Calculations on the gas-phase ligand exchange WOF4 + BCl3 → WOClF3 + BCl2F with transition-state theory with Eckart tunneling on CCSD(T)//ωB97X-D3(BJ) (remark: not checked against measurements; its basis overbinds saddles with such heavy atoms, so the barrier is probably too low) yield a log10 of the high-pressure-limit rate constant (cm³ molecule⁻¹ s⁻¹) at 100 °C of -17.0, a log10 of the high-pressure-limit rate constant (cm³ molecule⁻¹ s⁻¹) at 200 °C of -16.5, a log10 of the high-pressure-limit rate constant (cm³ molecule⁻¹ s⁻¹) at 300 °C of -16.2 and a log10 of the high-pressure-limit rate constant (cm³ molecule⁻¹ s⁻¹) at 400 °C of -15.9.

With PBEsol, we obtain for the platinum interstitial in zinc blende Ge₀.₅Si₀.₅ (ordered model, neutral) (remark: from a small supercell, whose images affect the defect strongly) a d(Pt–Si) for the 3 closest Si atoms of 2.39 angstrom and a d(Pt–Ge) for the 3 closest Ge atoms of 2.53 angstrom.

With RPBE on r²SCAN geometries, we obtain for Y migration by the vacancy mechanism in RhAl (space group Pm-3m) (on Al's site, paired with a vacancy of Al) (remark: the same calculation in r2SCAN missed its lab check; an upper bound) an activation energy for diffusion with a frozen-in vacancy concentration of 1.70 eV.

Calculations on hafnium-site silicon complexed with oxygen-site carbon in ordered Hf₀.₅Zr₀.₅O₂ (space group No. 7) (polar orthorhombic phase, Hf and Zr in alternate (001) planes, charge -1, spin 1/2, on the O site with 2 Hf and 2 Zr at a mean 2.19 Å, about C1 symmetry, nucleus: O with 2 Zr at 2.12 to 2.26 Å and 2 Hf at 2.15 to 2.29 Å, 2.79 Å from the atom with the most spin) with DD-PBE0 on HSE06 geometries (remark: this charge is never the stable one) yield an isotropic hyperfine interaction with the oxygen-17 nucleus of -8.95 MHz, an anisotropic ¹⁷O hyperfine coupling constant b (A∥ = a + 2b) of -3.93 MHz, a ¹⁷O quadrupole coupling constant of -1.04 MHz and a Voronoi spin population of the atom of 0.029 electrons.

With LAK on r²SCAN geometries, we obtain for a Ga atom (bonded to 4 O; 3.37 Å from the defect) at interstitial H (charge -1; as H on metal; nearest metals In at 1.9 Å, In at 1.9 Å, Zn at 2.3 Å, In at 2.7 Å and Ga at 3.3 Å) in a-In–Ga–Zn–O with cation ratio In:Ga:Zn = 3:2:1 (remark: such values missed their lab check; a learned potential made the glass; usually not the lowest form at this charge) a ⁷¹Ga quadrupolar coupling constant C_Q of 20.0 MHz.

Calculations on hafnium-site magnesium complexed with hafnium-site indium in monoclinic HfO₂ (charge -1, atom: Mg with 7 O at 2.03 to 2.31 Å, part of the defect) with PBEsol ΔSCF on r²SCAN geometries (remark: such values missed their lab check, which had only other elements; the frozen core may make Mg's shifts 10 to 20% too large) yield a Mg 2p core-level shift with respect to Mg_Hf in the -2 charge state of 0.40 eV.

Calculations on oxygen at a substitutional site complexed with magnesium at a substitutional site in cubic C (space group No. 227) (charge 0, spin 1, about Cs symmetry, nucleus: C with 4 C at 1.53 to 1.55 Å, 6.13 Å from the atom with the most spin, mean of 2 alike) with r²SCAN on HSE06 geometries (remark: the ground state is unsure) yield a Voronoi spin population of the atom of 0.034 electrons.

Calculations on an O atom (bonded to 3 In; 3.67 Å from the defect) at interstitial H (charge -1; as H on metal; nearest metals Zn at 1.6 Å, In at 2.4 Å, Ga at 2.9 Å, In at 3.0 Å and In at 3.0 Å) in amorphous In-Ga-Zn oxide (In:Ga:Zn = 4:1:1) with r2SCAN (remark: such values missed their lab check; a learned potential made the glass; usually not the lowest form at this charge) yield a ¹⁷O quadrupolar coupling constant C_Q of 4.89 MHz and an EFG asymmetry parameter η of 0.53.

Calculations on an ordered monolayer of the carboxylic acid C11H5F17O2 (R-COOH → RCOO* + H*, R = 1H,1H,2H,2H-perfluorodecyl, H* on a surface anion) on adsorbate-free rutile-type TiO₂(110) (2.09 molecules per nm², 2 per cell) with BEEF-vdW on rev-vdW-DF2 geometries (remark: not checked against measurements; sensitive to the slab's thickness) yield an energy change per molecule on reaction of the gas with the uncoated surface (negative if energy is released) of -2.14 eV.

With BEEF-vdW on rev-vdW-DF2 geometries, we obtain for an ordered monolayer of the phosphonic acid C11H23O3P (R-PO(OH)2 → RPO3H* + ½ H2, R = undec-10-enyl) on bare TiN(100) (4.48 molecules per nm², 2 per cell) (remark: not checked against measurements) an energy change per molecule on reaction of the gas with the uncoated surface (negative if energy is released) of -3.04 eV and a φ (uncoated substrate) of 3.14 eV.

With rev-vdW-DF2, we obtain for the dissociation of Nb(CH₃)₃Cl₂* into Nb(CH₂)(CH₃)₂Cl₂* and H* on the Si-terminated NbSi₂(10-12) surface precovered with 13.7 Si atoms/nm² (1.53 nm² cell) (remark: this method missed its lab check on clean surfaces' barriers; the layer has a lower arrangement that the search missed; it binds differently on the clean surface) a transition-state energy relative to that on the clean surface, both referenced to the gas phase of 1.66 eV.

Calculations on wz-GaN:Mg,Ti with 16.7% Mg and 16.7% Ti as percentages of all cation sites ((0001) film at +2% biaxial strain, one quasi-random Ga32Mg8Ti8N48 cell, single domain) with r2SCAN (remark: not checked against measurements) yield an e33 of 1.54 C m⁻², an e31 of -0.23 C m⁻², an e15 of -0.10 C m⁻² and an effective piezoelectric stress coefficient e31,f of a clamped film of -0.86 C m⁻².

With PBE0-D3(BJ)//ωB97X-D3(BJ), we obtain for the RuHF₄···SiF(CH₃)₃ product complex formed by gas-phase ligand exchange between RuF₅ and SiH(CH₃)₃ (quartet) (remark: not checked against measurements) an enthalpy minus the summed enthalpies of the isolated reactants, all at 298 K of -268.6 kJ/mol.

Calculations on Y migration by the vacancy mechanism in OsAl (space group Pm-3m) (on Os's site, paired with a vacancy of Os) with r2SCAN (remark: not checked against measurements) yield an Eb(solute–vacancy), with Eb > 0 for attraction of 0.27 eV.

With PBEsol, we obtain for an SnS-type monolayer of SnGeSeTe (Ge and Se above, Sn and Te below) (relaxed from a polar start) (remark: not checked against measurements; another form is lower than the polar one) a valence band maximum with respect to the top-surface vacuum level of -4.416 eV and a CBM vs. vacuum (top surface) of -3.715 eV.

With r2SCAN, we obtain for interstitial B in BN (space group F-43m) (net spin 0 μB at charge +3 and 1 μB at charge +2) (remark: one charge is never the lowest (negative U); one vibration describes it poorly; such barriers missed their lab check, and real ones can be far lower) a classical hole capture barrier at charge +2 from the configuration coordinate diagram of 0.02 eV.